crystal & system & theory & remark & result \\
\hline
additional rhenium atom in the amorphous Ru80P20 matrix & relaxed from the largest voids, mean over sites & r2SCAN meta-GGA & this method missed its lab check; a learned potential made the glass; single hops understate the barrier to diffusion & barrier of the easiest single hop 1.22 eV \\
additional yttrium atom in the amorphous Ta75Si25 matrix & relaxed from the largest voids, mean over sites & r2SCAN meta-GGA & this method missed its lab check; a learned potential made the glass; single hops understate the barrier to diffusion & barrier of the easiest single hop 2.14 eV; solution energy at the easiest hop's saddle (against bulk Y) 5.23 eV \\
additional sodium atom in the amorphous W50Si20N30 matrix & relaxed from the largest voids, mean over sites & PBEsol on r²SCAN geometries & the same calculation in r2SCAN missed its lab check; a learned potential made the glass; the glass settled further at some sites; single hops understate the barrier to diffusion & barrier of the easiest single hop 2.01 eV; solution energy at the easiest hop's saddle (against bulk Na) 2.55 eV \\
additional yttrium atom in the amorphous W64B20N16 matrix & relaxed from the largest voids, mean over sites & RPBE on r²SCAN geometries & the same calculation in r2SCAN missed its lab check; a learned potential made the glass; other atoms move most in some hops; some hops end in hardly any well; single hops understate the barrier to diffusion & barrier of the easiest single hop 3.65 eV; solution energy at the easiest hop's saddle (against bulk Y) 3.21 eV \\
an extra Sb atom in amorphous Ta50N32O18 & relaxed from the largest voids, mean over sites & RPBE on r²SCAN geometries & the same calculation in r2SCAN missed its lab check; a learned potential made the glass; the glass settled further at some sites; single hops understate the barrier to diffusion & barrier of the easiest single hop 2.00 eV; solution energy at the easiest hop's saddle (against bulk Sb) 3.58 eV \\
additional antimony atom in the amorphous NbN matrix & relaxed from the largest voids, mean over sites & r2SCAN meta-GGA & this method missed its lab check; a learned potential made the glass; other atoms move most in some hops; the glass settled further at some sites; single hops understate the barrier to diffusion & barrier of the easiest single hop 2.43 eV \\
additional tin atom in the amorphous TiB2 matrix & relaxed from the largest voids, mean over sites & RPBE on r²SCAN geometries & the same calculation in r2SCAN missed its lab check; a learned potential made the glass; the glass settled further at some sites; single hops understate the barrier to diffusion & barrier of the easiest single hop 2.98 eV \\
additional platinum atom in the amorphous Ni60Nb40 matrix & relaxed from the largest voids, mean over sites & RPBE on r²SCAN geometries & the same calculation in r2SCAN missed its lab check; a learned potential made the glass; single hops understate the barrier to diffusion & barrier of the easiest single hop 1.36 eV \\
an extra La atom in amorphous TaB2 & relaxed from the largest voids, mean over sites & PBEsol on r²SCAN geometries & the same calculation in r2SCAN missed its lab check; a learned potential made the glass; other atoms move most in some hops; single hops understate the barrier to diffusion & barrier of the easiest single hop 4.02 eV; solution energy at the easiest hop's saddle (against bulk La) 6.91 eV \\
additional bismuth atom in the amorphous Ru72B28 matrix & relaxed from the largest voids, mean over sites & PBEsol on r²SCAN geometries & the same calculation in r2SCAN missed its lab check; a learned potential made the glass; some hops end in hardly any well; single hops understate the barrier to diffusion & barrier of the easiest single hop 2.47 eV \\
additional lithium atom in the amorphous Ti42Si8N50 matrix & relaxed from the largest voids, mean over sites & RPBE on r²SCAN geometries & the same calculation in r2SCAN missed its lab check; a learned potential made the glass; the glass settled further at some sites; single hops understate the barrier to diffusion & barrier of the easiest single hop 1.15 eV; solution energy at the easiest hop's saddle (against bulk Li) 0.31 eV \\
additional palladium atom in the amorphous Ta40W35Si25 matrix & relaxed from the largest voids, mean over sites & PBEsol on r²SCAN geometries & the same calculation in r2SCAN missed its lab check; a learned potential made the glass; other atoms move most in some hops; the glass settled further at some sites; single hops understate the barrier to diffusion & barrier of the easiest single hop 1.34 eV; solution energy at the easiest hop's saddle (against bulk Pd) 1.37 eV \\
an extra Nb atom in amorphous W39Si23N38 & relaxed from the largest voids, mean over sites & PBEsol on r²SCAN geometries & the same calculation in r2SCAN missed its lab check; a learned potential made the glass; the glass settled further at some sites; other atoms move most in some hops; single hops understate the barrier to diffusion & barrier of the easiest single hop 1.84 eV \\
an extra Nb atom in amorphous WSi2 & relaxed from the largest voids, mean over sites & PBEsol on r²SCAN geometries & the same calculation in r2SCAN missed its lab check; a learned potential made the glass; some hops end in hardly any well; other atoms move most in some hops; single hops understate the barrier to diffusion & barrier of the easiest single hop 1.49 eV; solution energy at the easiest hop's saddle (against bulk Nb) 0.55 eV \\
additional zirconium atom in the amorphous Zr41Si11N48 matrix & relaxed from the largest voids, mean over sites & PBEsol on r²SCAN geometries & the same calculation in r2SCAN missed its lab check; a learned potential made the glass; other atoms move most in some hops; some hops don't start from their lowest state; the glass settled further at some sites; single hops understate the barrier to diffusion & barrier of the easiest single hop 1.21 eV; solution energy at the easiest hop's saddle (against bulk Zr) 0.20 eV \\
additional gold atom in the amorphous Ti38B25N37 matrix & relaxed from the largest voids, mean over sites & PBEsol on r²SCAN geometries & the same calculation in r2SCAN missed its lab check; a learned potential made the glass; single hops understate the barrier to diffusion & barrier of the easiest single hop 1.30 eV; solution energy at the easiest hop's saddle (against bulk Au) 2.93 eV \\